Simulation summary

At the r2SCAN on HSE06 geometries level, a rhodium substitutional on aluminum (RhAl) in α-Al$_{2}$O$_{3}$ (space group R$\bar{3}$c) (charge -3, spin 1/2, about C1 symmetry, nucleus: Rh with 3 O at 2.05 to 2.12 Å and 1 Al at 2.29 Å, part of the defect and with the most spin) (remark: transition-metal guests' couplings missed their lab check; this charge is never the stable one; the orbital term is left out, and may be large) shows a ¹⁰³Rh isotropic hyperfine coupling constant A$_{iso}$ of 108 MHz and an anisotropic ¹⁰³Rh hyperfine constant b (A∥ = a + 2b) of 23.0 MHz. At the PBEsol on HSE06 geometries level, a rhodium substitutional on hafnium (RhHf) in monoclinic HfO$_{2}$ (space group P2$_{1}$/c) (charge -2, spin 1/2, about C1 symmetry, nucleus: Rh with 5 O at 2.02 to 2.20 Å, part of the defect and with the most spin) (remark: transition-metal guests' couplings missed their lab check; the orbital term is left out, and may be large) shows a ¹⁰³Rh isotropic hyperfine coupling constant A$_{iso}$ of 17.2 MHz and an anisotropic ¹⁰³Rh hyperfine constant b (A∥ = a + 2b) of -23.0 MHz. At the DD-PBE0 on HSE06 geometries level, a rhodium substitutional on zirconium (RhZr) in monoclinic ZrO$_{2}$ (charge 0, spin 1/2, about C1 symmetry, nucleus: Rh with 6 O at 1.90 to 2.21 Å, part of the defect and with the most spin) (remark: transition-metal guests' couplings missed their lab check; the orbital term is left out, and may be large) shows a ¹⁰³Rh isotropic hyperfine coupling constant A$_{iso}$ of 41.6 MHz and an anisotropic ¹⁰³Rh hyperfine constant b (A∥ = a + 2b) of 23.4 MHz. At the DD-PBE0 on HSE06 geometries level, a rhodium interstitial ($\mathrm{Rh_{i}}$) in wurtzite GaN (space group P6$_{3}$mc) (charge +1, spin 1, about C3v symmetry, nucleus: Rh with 6 N at 2.22 to 2.43 Å and 6 Ga at 2.29 to 2.61 Å, part of the defect and with the most spin) (remark: transition-metal guests' couplings missed their lab check; the orbital term is left out, and may be large) shows a ¹⁰³Rh isotropic hyperfine coupling constant A$_{iso}$ of 53.7 MHz and an anisotropic ¹⁰³Rh hyperfine constant b (A∥ = a + 2b) of 2.17 MHz. At the PBEsol on HSE06 geometries level, a rhodium interstitial ($\mathrm{Rh_{i}}$) in beta-Si$_{3}$N$_{4}$ (space group P6$_{3}$/m) (charge +1, spin 1, about S6 symmetry, nucleus: Rh with 6 N at 2.46 Å and 6 Si at 2.81 Å, part of the defect and with the most spin) (remark: transition-metal guests' couplings missed their lab check; the orbital term is left out, and may be large) shows a ¹⁰³Rh isotropic hyperfine coupling constant A$_{iso}$ of 45.7 MHz and an anisotropic ¹⁰³Rh hyperfine constant b (A∥ = a + 2b) of 8.45 MHz.